Calculated properties

Q: What does HSE06 at r2SCAN's lattice give for a pair made of a vanadium substitutional on Si and a Mg substitutional on Si in 4H-SiC [P6_3mc] (4H structure, charge state -2, defect point group C1)?
A: The mean Mg–C distance (defect Mg to 4 C neighbours) is 2.091 Å.